Computed values

Compound  System  Method  Remark  ΔE$_{seg}$ (bulk Mo substitutional reference, negative = exothermic segregation) [eV]
platinum solute at the Σ3[1-10](111) symmetrical tilt grain boundary in body-centered cubic molybdenum  solute at the most compressed Mo site of the GB, 1 atom per 0.69 nm²  r2SCAN meta-GGA  this method missed its lab check  -1.42